Computed values

When Ti6GeSi2 (P31m, No. 157) is calculated with DFT-r2SCAN, the N(E) within ~0.4 eV of E_F is 0.626 states/eV per atom. We ran DFT-PBEsol on Cr at the Mn position in Mn2Pd4SnSb (R-3m, No. 166) (1 in 8) and found that its N(E) within ~0.4 eV of E_F is 0.486 states/eV per atom, its spin polarization P close to the Fermi level is -9.34 %, its total magnetic moment per cell is 32.76 μB and its highest spin moment of any atom is 3.956 μB.